Computed values

## adsorbate-free Mo(110), band of the torsion of CH3 bonded to two Mo and Pt (mixed with the symmetric Mo-C stretch of CH3 bonded to two Mo and Pt; one mode per cell) at the reacting site after the step Pt(MeCp)Me3 → Pt(MeCp)Me2* + Me*, 1.1 nm² cell
rev-vdW-DF2 results
remark: such values missed their lab check in r2SCAN+rVV10; other bonds also changed, which the equation doesn't show; the product may have lower forms
vibrational frequency in the harmonic approximation: 383 cm⁻¹

## reaction Ru(cymene)(chd)* → Ru(cyclo[C(CH(CH3)2)CHCHC(CH2)CHCH])(chd)* + H* on Ru(0001) precovered with 7.5 O per nm², 1.59 nm² cell, chd: 1,3-cyclohexadiene, cymene: p-cymene
RPBE//rev-vdW-DF2 results
remark: any barrier to entering the layer is left out
apparent activation energy relative to the gas-phase reactant: 1.51 eV

## the aqueous cleavage of the Si-C bond of Si(OH)3-CH3 (a cluster model of a low-k organosilicate) by water, 2 further explicit waters, in pure water, an alternative to the lowest path found, dissociative path
ωB97M-V/C-PCM//B3LYP-D4 results
remark: this method missed its lab check; rough, as a constrained structure stands in for a saddle
maximum Gibbs energy rise from the reactants or any minimum to a later transition state at 25 °C: 226.4 kJ/mol

## amorphous Si3N4 with NH2 and NH surface densities of 4.3 and 4.3 nm⁻², etch step (*N)2SiF2 + HF(g) → (*N)SiF3 + *NH (HF breaking the Si-N back bond, with a neighbouring group of the surface as the proton's relay; once the site has reacted with 1 HF), at the Si that starts bonded to F at 1.59, F at 1.60, N at 1.72 and N at 1.73 Å, whose 1.73 Å bond breaks, 1.16 nm² cell
transition-state theory on HSE06-D3(BJ)//r²SCAN+rVV10 results
remark: r2SCAN+rVV10 missed its lab check on barriers; its edge-sharing tetrahedra may be unusually reactive; one patch of a glass that a learned potential made; one site of one small amorphous model; the surface is metastable, as it has a lower form
log10(r/s⁻¹) for barrier crossing per vacant site from the gas at 1 Torr and 250 °C: -0.6
log10(r/s⁻¹) for barrier crossing per vacant site from the gas at 1 Torr and 600 °C: 1.0
log10(k/s⁻¹) for barrier crossing from the adsorbed state at 25 °C: -5.8
log10(k/s⁻¹) for barrier crossing from the adsorbed state at 250 °C: 2.5
log10(k/s⁻¹) for barrier crossing from the adsorbed state at 600 °C: 6.9

## reaction Cu(CF3C(O)CC(CF3)O)(cod)* → Cu(cod)* + CF3C(O)CC(CF3)O* on Cu(111), cod: 1,5-cyclooctadiene
harmonic transition-state theory on r²SCAN+rVV10//rev-vdW-DF2 results
remark: the same calculation in rev-vdW-DF2 missed its lab check on barriers; no saddle, as the path falls straight to the products
log10(k_1/s⁻¹), forward step, T = 200 °C: 13.0
log10(k_1/s⁻¹), forward step, T = 300 °C: 13.1
log10(k_1/s⁻¹), forward step, T = 400 °C: 13.1

## Langmuir–Hinshelwood step Rh(CH2CHCH2)3* + O* → Rh(CH2CHCH2)2* + CH2CHCH2O* on the (111) surface of Rh precovered with 10.2 O per nm², 1.57 nm² cell
harmonic transition-state theory on optB88-vdW//rev-vdW-DF2 results
remark: the same calculation in rev-vdW-DF2 missed its lab check on clean surfaces' barriers; an adsorbed state may be short-lived; only an estimate, as no saddle converged; may be too fast, as any rise to the separated fragments isn't counted
log10(k_f/s⁻¹) at 200 °C, per site at unit coverages: 2.2
log10(k_f/s⁻¹) at 300 °C, per site at unit coverages: 4.2
log10(k_f/s⁻¹) at 400 °C, per site at unit coverages: 5.6

## amorphous oxide of In and Zn in the atomic ratio 2:1, O atom (neighbours In at 2.09 Å (which has 5 O), In at 2.16 Å (5 O), In at 2.23 Å (5 O), In at 2.25 Å (6 O); 2.48 Å from the defect) at an O vacancy holding one H (charge +1; as H on metal; the missing O was bonded to 3 In and 1 Zn; nearest metals Zn at 2.0 Å, In at 2.1 Å, In at 2.2 Å, In at 2.8 Å and In at 3.5 Å)
HSE06 ΔSCF on r²SCAN geometries results
remark: not checked against measurements; a learned potential made the glass; without the cell's charged background, about 0.2 eV higher per unit of positive charge
O 1s BE shift vs. mean O BE of the defect-free film: 0.62 eV

## cubic gallium monophosphide, phosphorus self-interstitial, net spin 1 μB at charge 0 and 0 μB at charge -1
HSE06 results
remark: such energies were too low in their lab check
E_em for electron capture at q = 0 (vertical, if radiative): 0.70 eV
E_abs for electron photoemission to the conduction band from q = -1 (vertical): 1.31 eV
vertical photoluminescence energy for hole capture at charge -1: 0.95 eV
vertical absorption energy for exciting a valence band electron to the defect at charge 0: 1.55 eV

## diffusion of the interstitial O along the Σ5 (310)[001] symmetric tilt grain boundary in θ-CuAl2
r²SCAN results
remark: not checked against measurements
E_m along [001]: 0.99 eV
E_m along [1-30]: 2.33 eV
excess migration barrier over bulk for the easiest direction: -0.37 eV
migration barrier in the easiest direction minus the bulk's, plus the segregation energy: -0.55 eV

## 2H-aluminium nitride, complex formed by a vacancy on the aluminum sublattice and aluminum-site beryllium, charge -1, spin 3/2, about Cs symmetry, nucleus: Al with 4 N at 1.85 to 1.90 Å, 3.79 Å from the atom with the most spin, mean of 2 alike
HSE06 results
remark: a state with opposed spins is lower; the ground state is unsure
e²qQ/h of ²⁷Al: -3.46 MHz
electric field gradient asymmetry parameter: 0.62
local spin population from Voronoi analysis: -0.001 electrons
atomic s spin population ρ_s (PAW sphere): -0.002 electrons
p contribution to the site's PAW-sphere spin magnetisation: -0.003 electrons
d-projected spin magnetization within the atom's PAW sphere: 0.004 electrons

## rutile germanium(IV) oxide in P4_2/mnm, complex formed by germanium-site silicon and germanium-site arsenic, charge -1, C2v symmetry, local vibrational mode: the only one, in a phonon gap
r²SCAN results
remark: its lab check passed, but had no case like this; may lie within the host's longitudinal optical band
²⁸Si→³⁰Si isotope shift of the harmonic frequency for the defect's Si atom: -2.0 cm⁻¹

## single Ir adatom at an Co-substituted B-type step of Ir(111), with every second edge atom replaced by Co
PBEsol results
remark: the same calculation in r2SCAN+rVV10 missed its lab check on metal adatoms; the added element's arrangement is assumed; one such structure, met by chance
adsorption energy referenced to the free atom, for the incorporated or reconstructed state: -7.907 eV